{"formula": "Ge2 Mo1 Si2 V1", "sg": "Cm", "xc": "MS-PBEl", "remark": "doubtful: it includes the strain energy of another functional's geometry", "energy of mixing from VMoSi4 and VMoGe4 in the C2/m structure [meV/atom]": 24.72}